DFT results

crystal, system, functional, remark, "ε(+1/0) − E_VBM, 4H-SiC [eV]"
interstitial C near the interface of SiO2 on the polar faces of 4H-SiC, "0.9 Å into the amorphous SiO2 from interface 2, the C face, (000-1), of 4H-SiC against SiO2, bonded to 2 O + 1 Si at charge +1, bonded to 2 O + 2 Si at charge -2", TASK, one site in one model; one charge is only metastable; includes a wider rearrangement of the stack; the defect moves or rebonds away from this site; the same calculation in HSE06 missed its lab check, -0.37